According to vdW-DF-cx, Al4 As2 Ga1 P3 in I-4m2, tetragonal (remark: doubtful: it includes the strain energy of another functional's geometry) has an energy of formation of -0.51 eV per atom.

According to DFT-PBEsol, Al2 O6 W1 in P-31m, trigonal (under 5 GPa pressure) (remark: without LO-TO splitting) has a top optical phonon of 881 cm⁻¹.

At the hybrid DFT (HSE06) level, Ba1 Bi4 Cs4 Sr3 in I-42m, tetragonal ((001) biaxial strain, ε = +1.6%) shows a volume of 52.9 Å³ per atom.

At the hybrid DFT (HSE06) level, Pd1 Se2 Te3 in P2/m, monoclinic shows a density of states within about 0.4 eV of the Fermi level of 0.246 states/eV per atom and a highest zone-centre vibration of the computed cell of 215.1 cm⁻¹.

According to r2SCAN+SOC, Al2 Au2 Y1 in I4/mmm, tetragonal has a computed band gap of 0.00 eV.

According to DFT (r2SCAN), Ba2 Ca1 S4 Sr1 in Cmmm, orthorhombic (remark: doubtful) has a hole mass (harmonic mean over directions) of 0.581 m_e.

According to RS-DDH, Br6 K3 Sc1 in C2/m, monoclinic has a computed band gap of 6.31 eV.

At the r2SCAN+SOC level, Al1 As2 Ga2 In1 N2 in Pm, monoclinic ((001) biaxial strain, ε = +4.5%) shows an energy relative to the unstrained cell of 43.95 meV/atom and a mean in-plane stress, positive in tension of 8.631 GPa.

At the optB86b-vdW level, L12 Pt3Pd shows a computed band gap of 0.00 eV.

According to DFT (LDA), Rh2CuAl5 in Pm has a computed band gap of 0.00 eV.

According to N12, Ni5Sn in Cmmm (remark: doubtful) has a volume of 11.7 Å³ per atom.

At the DSH level, Al1 B2 Ga1 N4 in R3m, rhombohedral (+1% biaxial strain parallel to (0001), zero out-of-plane strain) shows a computed smallest direct gap of 5.672 eV.